{"compound": "tetragonal HfRhIn5", "space_group": "P4/mmm", "system": "pressurized to 1 GPa", "method": "GGA-PBEsol", "volume [Å³/atom]": 21}
{"compound": "Ag2YAsO4", "space_group": "P2/m", "method": "MACE-MPA-0 (machine-learned potential)", "volume [Å³/atom]": 14}